Q: What does B2GP-PLYP-D3(BJ)//ωB97X-D3(BJ) give for the gas-phase electron-impact dissociative ionization e + WSF$_{3}$ → WSF$_{2}$⁺ + F + 2e (remark: not checked against measurements; spin-contaminated)?
A: The 0 K thermochemical threshold energy is 13.67 eV.